formula & symmetry & theory & result \\
\hline
TiRuO$_3$ & R$\bar{3}$ & PBEsol & bulk elastic modulus 247 GPa \\
Hf4WCr & P4/mmm & r2SCAN & density of electronic states g(E) within roughly 0.2 eV on either side of the Fermi level 1.254 states/eV per atom; spin polarization P close to the Fermi level -0.08 %; largest local spin magnetic moment μ$_{spin}$ 3.149 μ_B \\